{"compound": "CoIrB2", "space_group": "Pmc2_1", "method": "DFT (r2SCAN)", "formation energy from the elements [eV per atom]": -0.17}
{"compound": "Na8Pd9Pb3", "space_group": "C2/m", "method": "DFT (r2SCAN)", "formation energy from the elements [eV per atom]": -0.17}
{"compound": "Cs3TaSnAs4", "space_group": "C2/m", "method": "DFT (r2SCAN)", "formation energy from the elements [eV per atom]": -0.52}
{"compound": "Ta3B8", "space_group": "P6/mmm", "method": "DFT (r2SCAN)", "formation energy from the elements [eV per atom]": -0.58}
{"compound": "B3C2N3", "space_group": "R3m", "method": "DFT (PBE)", "formation energy from the elements [eV per atom]": -0.75}
{"compound": "uranium trioxide", "space_group": "Pnma", "method": "DFT (r2SCAN)", "formation energy from the elements [eV per atom]": -3.23, "measured": "UO3 (orthorhombic): formation enthalpy -1263.6 kJ/mol"}
{"compound": "Na2Ba(O2)2", "space_group": "I-42d", "method": "DFT (r2SCAN)", "formation energy from the elements [eV per atom]": -1.49}
{"compound": "LaFe2O6", "space_group": "P-31m", "method": "DFT (r2SCAN)", "formation energy from the elements [eV per atom]": -2.06}
{"compound": "polar corundum gallium ferrite", "method": "r2SCAN+rVV10", "formation energy from the elements [eV per atom]": -1.91}
{"compound": "BaMgF4", "space_group": "Cmc21", "method": "DFT (PBE)", "formation energy from the elements [eV per atom]": -3.70}
{"compound": "CrV2O3", "space_group": "P4/mmm", "system": "nonmagnetic calculation", "method": "DFT (PBE)", "formation energy from the elements [eV per atom]": -1.78}
{"compound": "Cs2TlCrCl6", "space_group": "Fm-3m", "method": "r2SCAN+U+rVV10", "formation energy from the elements [eV per atom]": -1.78}
{"compound": "MgCo2", "space_group": "Fd-3m", "method": "DFT (PBE)", "formation energy from the elements [eV per atom]": -0.01}
{"compound": "ZrBr", "space_group": "P-6m2", "method": "r2SCAN+rVV10", "formation energy from the elements [eV per atom]": -1.08}
{"compound": "NiRhF6", "space_group": "R-3", "method": "DFT (r2SCAN)", "formation energy from the elements [eV per atom]": -1.94}
{"compound": "lithium calcium borate", "space_group": "P6_3/m", "method": "DFT (r2SCAN)", "formation energy from the elements [eV per atom]": -2.84}
{"compound": "NaLu4O4I5", "space_group": "Pm", "method": "DFT (PBE)", "formation energy from the elements [eV per atom]": -2.38}
{"compound": "AgNi2O4", "space_group": "P-1", "method": "DFT (r2SCAN)", "formation energy from the elements [eV per atom]": -0.84}
{"compound": "orthorhombic calcium hafnate", "method": "r2SCANh", "formation energy from the elements [eV per atom]": -3.67, "measured": "formation enthalpy -425.1 kcal/mol (298 K)"}
{"compound": "strontium tellurite", "space_group": "P2_1/c", "method": "DFT (r2SCAN)", "formation energy from the elements [eV per atom]": -2.11}
{"compound": "V2B2As", "space_group": "P6_3/mmc", "method": "DFT (PBE)", "formation energy from the elements [eV per atom]": -0.67}
{"compound": "KFeBr3", "space_group": "Pnma", "method": "r2SCAN+rVV10", "formation energy from the elements [eV per atom]": -1.24}
{"compound": "BaCl2F8", "space_group": "I422", "method": "DFT (r2SCAN)", "formation energy from the elements [eV per atom]": -1.62}
{"compound": "(C2H4O)2(Cl2)", "space_group": "P-1", "method": "r2SCAN+D4", "formation energy from the elements [eV per atom]": -0.32}
{"compound": "gallium vanadate", "space_group": "P-42_1m", "system": "nonmagnetic calculation", "method": "DFT (PBE)", "formation energy from the elements [eV per atom]": -1.98}
{"compound": "lithium tetrachlorozincate", "space_group": "Fd-3m", "method": "DFT (r2SCAN)", "formation energy from the elements [eV per atom]": -1.78}
{"compound": "Ta2FeCo3Al2", "space_group": "P-4m2", "method": "DFT (r2SCAN)", "formation energy from the elements [eV per atom]": -0.42}
{"compound": "KBaCo4P4", "space_group": "Cmmm", "method": "DFT (r2SCAN)", "formation energy from the elements [eV per atom]": -0.73}
{"compound": "Cs2NaTlF6", "space_group": "Fm-3m", "method": "hybrid DFT (HSE06)", "formation energy from the elements [eV per atom]": -2.53}
{"compound": "CsLiMgI4", "space_group": "I222", "method": "r2SCAN+rVV10", "formation energy from the elements [eV per atom]": -1.42}
{"compound": "cubic GaMo4S8", "method": "DFT (r2SCAN)", "formation energy from the elements [eV per atom]": -0.93}
{"compound": "ScMn2Sn", "space_group": "Fm-3m", "method": "DFT (r2SCAN)", "formation energy from the elements [eV per atom]": -0.17}